{"compound": "BaCu2SiSe2Te2", "space_group": "C2, monoclinic", "method": "TASK", "mean electron effective mass [m_e]": 0.50}
{"compound": "Th4N4BrCl3", "space_group": "I4mm", "method": "PBEsol", "mean electron effective mass [m_e]": 0.64}
{"compound": "LiZn2GaO4", "space_group": "I-42m, tetragonal", "method": "r2SCAN", "mean electron effective mass [m_e]": 0.30}
{"compound": "KNaSn2Cl6", "space_group": "R3", "method": "PBEsol", "mean electron effective mass [m_e]": 0.77}
{"compound": "Fr2KYCl6", "space_group": "Fm-3m", "method": "r2SCAN+SOC", "mean electron effective mass [m_e]": 0.86}
{"compound": "YGaN2", "space_group": "P2/m", "method": "PBEsol", "mean electron effective mass [m_e]": 0.15}
{"compound": "BaV2PdO8", "space_group": "P-3, trigonal", "method": "PBEsol", "mean electron effective mass [m_e]": 2.74}
{"compound": "Y4Ge2BrCl3", "space_group": "Cm", "method": "HSE06+D3(BJ)", "remark": "doubtful", "mean electron effective mass [m_e]": 0.27}
{"compound": "Ga3Al3P4As2", "space_group": "P3m1", "method": "PBEsol", "mean electron effective mass [m_e]": 0.35}
{"compound": "Li2TaNbSe6", "space_group": "R3, rhombohedral", "method": "PBEsol", "mean electron effective mass [m_e]": 0.36}
{"compound": "LiGeNO", "space_group": "R3m", "method": "PBEsol", "mean electron effective mass [m_e]": 0.28}
{"compound": "MgCdZnO3", "space_group": "Cm, monoclinic", "method": "HSE06", "mean electron effective mass [m_e]": 0.28}
{"compound": "Cs5F4I", "space_group": "C2/m, monoclinic", "method": "r2SCAN", "mean electron effective mass [m_e]": 0.47}
{"compound": "LiSr2AgO4", "space_group": "P4/mmm", "method": "PBEsol+U+D3(BJ)", "mean electron effective mass [m_e]": 1.04}
{"compound": "H2InIBr4", "space_group": "P1", "method": "r2SCAN+D4", "mean electron effective mass [m_e]": 0.72}
{"compound": "InAl3BAs5", "space_group": "R3m, rhombohedral", "method": "HSE06", "remark": "doubtful: the gap is so narrow that the bands may be inverted", "mean electron effective mass [m_e]": 0.10}